OH on Cu(100)-c(2×2)-Cl (0.5 ML Cl in fourfold hollows), coverage 0.99 per nm², intact
functional: RPBE
shortest bond from adsorbate O to surface Cu: 2.11 Å